First-principles data

- the (301) twin boundary in MnP-type NiSi: RPBE (remark: not checked against measurements) GBE (grain boundary energy) 0.631 J/m2
- oxygen vacancy with incorporated chlorine near the interface between amorphous Al2O3 and the amorphous InGaZnO4 beneath it, depth in a-InGaZnO4 = 1.5 Å, relative to interface 1: DFT-HSE06 (remark: one site in one model; shallow levels aren't counted) charge state stable throughout the band gap of amorphous InGaZnO4 1 e
- Si, B(Si)-Si(i) complex, charge 0, spin 1/2, about Cs symmetry, nucleus: Si with 4 Si at 2.34 to 2.35 Å, 3.48 Å from the atom with the most spin, mean of 2 alike: DD-PBE0 on HSE06 geometries (remark: this charge is never the stable one) Voronoi spin population of the atom 0.032 electrons
- bare Co(0001), surface Co atom (bonded to 9 Co, and to 2 Si of the adsorbate; 0.1 Å above the adsorbate-free surface's top heavy atom) beside reacted Si2Cl6 (split into Cl3Si2 (on Co) and 3 × Cl (on Co)), coverage 1.19 per nm²: PBEsol ΔSCF on r2SCAN+rVV10 geometries (remark: its lab check passed, but had no case like this; other products may be lower; about the mean of a spin-split line) Co 2p3/2 core-level shift with respect to the substrate line 0.01 eV
- D023 ZrAl3 (I4/mmm), DFT-r2SCAN optimised crystal structure: r2SCAN + Boltzmann transport with a constant mean free path (remark: this method missed its lab check) 295 K Hall concentration (unsigned, from the mean Hall coefficient) 6.22 ×10²² cm⁻³, Hall mobility per nm of mean free path at 295 K 0.522 cm2/V·s
- cyclo[CH2CH2CH2CH2CH2CH2CH2CH2] adsorbed on Ir(111): detailed balance with unit sticking on rev-vdW-DF2 (remark: this method missed its lab check on binding energies) log10 k_des(200 °C) in s⁻¹ 7.9, log10 k_des(300 °C) in s⁻¹ 9.4, log10 k_des(400 °C) in s⁻¹ 10.5
- Al at the Σ3 (112)[1-10] symmetric tilt grain boundary (coherent twin) in bcc Mo, on Mo sites, solute coverage 1.37 atoms/nm²: PBEsol + Landauer transport (remark: the same calculation in r2SCAN missed its lab check on pure metals' clean boundaries; the solute hardly binds there; the solute's site lies off the boundary plane; may not be converged) solute-induced increase in specific grain boundary resistance 0.075 fΩ m², area-specific resistance 0.723 fΩ m², average probability of electron reflection 47.3 %, Landauer conductance per unit cross-sectional area 0.6539 ×10¹⁵ S/m²
- TiN(111) with 1 ML NH on the next N sites and adsorbed SOCl2, molecular adsorbate, areal density 1.08 nm⁻²: r2SCAN+rVV10 (remark: an idealized termination; at best metastable, as a reacted form is lower in r2SCAN+rVV10; a bond of the surface opens) Bader charge on the adsorbate (net, positive for electron loss) -1.32 e, ΔWF on adsorption 2.65 eV
- GaN, vacancy on the N sublattice, q = +1: r2SCAN + T-matrix (remark: not checked against measurements; the defect's scattering is probably a little low; a weak resonance can come from the cell's size; a lower structure may have been missed; this charge state may not be the stable one) resonance frequency for phonon scattering 2.5 THz
- γ-TiH (P42/mmc), DFT-r2SCAN optimised crystal structure: DFT-PBEsol (remark: the lattice has imaginary phonons at 295 K in one or more functionals) average Fermi velocity 2.95 ×10⁵ m/s
- the reaction Si3H8* → SiH3SiH2SiH2* + H* on Si-terminated NiSi2(111): RPBE//rev-vdW-DF2 Ea,app (from the gas-phase reactant) 1.16 eV
- gas-phase dissociation Si(nPr)F3 → Si(nPr)F2 + F: B2GP-PLYP-D3(BJ)//ωB97X-D3(BJ) (remark: not checked against measurements) energy required to break the bond at T = 0 K 6.99 eV
- TiN(001)/a-Ta2O5/TiN(001) stack with 5.2 extra O atoms per nm², N atom (bonded to 5 Ti at 2.11 to 2.16 Å; in the electrode's outer plane) in a stack: DFT-r2SCAN (remark: one small model of the interface) Bader partial charge q of nitrogen (ground state) -1.68 e
- SnRhHf (P-62m), DFT-r2SCAN optimised crystal structure: PBEsol + Boltzmann transport with a constant mean free path (remark: the same calculation in r2SCAN missed its lab check; so anisotropic that a polycrystal's value can lie far from the mean; numerically unsure, as it hardly conducts in one direction) 295 K Hall concentration (unsigned, from the mean Hall coefficient) 0.195 ×10²² cm⁻³
- aqueous [TeO(C6H4O2)(OH)3]⁻, octahedral, singlet, ligand bound by 2 phenolic O; ligand, in any protonation state: catecholate: ωB97M-V/SMD//B3LYP-D4 with no outer waters energy of the highest occupied molecular orbital -8.112 eV, LUMO level (possibly a diffuse orbital) -0.195 eV, solvation energy from a continuum solvent model -272.4 kJ mol⁻¹, dipole moment about the center of mass 4.23 D
- removal of one neutral NCO fragment from the free SnH3(NCO)⁻ ion to leave SnH3⁻: ωB97M-V//ωB97X-D3(BJ) (remark: not checked against measurements) ΔE_diss(0 K) 2.54 eV
- interstitial Al in a-SiCN:H with 39 at.% H, charge state +1, ground-state site in each structural model, averaged over models: DFT-r2SCAN (remark: the glass is a bond-switching model) Bader charge of Al 2.44 e, total spin moment of the cell 0 Bohr magnetons
- a-InGaZnO4 cooled at a rate of 3 × 10¹² K/s, pristine: HSE06 on r2SCAN geometries (remark: such values missed their lab check; a learned potential made the glass) mean absolute ¹⁷O quadrupolar coupling constant C_Q averaged over 7 quenched samples 3.79 MHz, mean absolute C_Q(¹⁷O), min. of 7 quenched samples 3.47 MHz, mean ¹⁷O QCC magnitude (C_Q, highest of 7 quenched configurations) 4.00 MHz, scatter (1σ) of the mean size of the quadrupole coupling C_Q of ¹⁷O (over 7 quenched samples) 0.17 MHz, mean size of the quadrupole coupling C_Q of ⁶⁷Zn (mean over 7 quenched samples) 22.3 MHz, mean size of the quadrupole coupling C_Q of ⁶⁷Zn (lowest of 7 quenched samples) 21.3 MHz
- slab model of the orthorhombic Pca21 HfO2 (001) surface (free-standing, 2 cation layers), P along c, adsorption of 1 OH⁻ on the P+ surface and 1 H⁺ on the P− surface per 26 Å²: one-shot HSE06 on r2SCAN+rVV10 orbitals and geometries (remark: not checked against measurements) specific surface energy (mean of both faces, relative to the crystal and free H2O at 0 K) 1.15 J/m2, relative energy ΔE taking the bulk m-phase (P21/c) and isolated H2O at 0 K as zero 1010.3 meV per cation, polymorph energy of the bulk from which the slab was cut, measured from the monoclinic (P21/c) bulk 71.9 meV per cation
- isolated neutral Al–Te atom pair, different orbitals for different spins, lowest state found: scalar-relativistic r2SCAN (remark: spin-contaminated, so the true ground state's may differ) difference between the numbers of majority- and minority-spin electrons at 0.5 Å 1
- (101) face of alpha-cristobalite SiO2 carrying 4.9 hydroxyls per square nanometre as single silanols, C atom (in C4H15HfN2O3Si; bonded to 3 H and N; C-N 1.47 Å; one of 3 alike) of the adsorbed product of the step Hf-O-H* + SiH(NMe2)3 → Hf-O-SiH(NMe2)2* + HNMe2 (earlier: HfCl4 binds at O-H and loses Cl as HCl, then H2O replaces the grafted group's Cl with OH, releasing HCl (three times)), areal coverage of 0.61 per square nanometer: PBEsol ΔSCF on r2SCAN+rVV10 geometries (remark: its lab check passed, but had no case like this; the product may have lower forms) BE(C 1s) relative to E_vac of the surface prior to adsorption (single-line experimental calibration) 291.67 eV
- SiO2 on (001)-oriented Si, Si atom (bonded to 4 Si at 2.35 to 2.37 Å; 2.0 Å into the Si from the interface) in a stack: r2SCAN ΔSCF on HSE06 geometries (remark: atoms' shifts narrowly missed their lab check; one small model of the interface; the frozen core made Si's shifts 12% too large in test molecules) Si 2p XPS peak shift towards higher binding energy from the average position inside the elemental silicon -0.01 eV
- wz-ZnO:Mg (50 at.% of cations) with Mg in unbroken [0001] columns, fully relaxed Zn24Mg24O48 supercell: DFT-r2SCAN (remark: not checked against measurements) electromechanical coupling coefficient k_t² 14.2 %
- diffusion of Ga along the Σ9 (221)[1-10] symmetric tilt grain boundary of fcc Au: DFT-PBEsol (remark: the same calculation in r2SCAN missed its lab check) migration energy of the Ga–vacancy pair on Au sites along [1-10] 0.29 eV, migration energy of the Ga–vacancy pair on Au sites along [11-4] 0.47 eV, barrier to gallium migration by an interstitial or interstitialcy mechanism along [1-10] 0.45 eV, barrier to gallium migration by an interstitial or interstitialcy mechanism along [11-4] 1.13 eV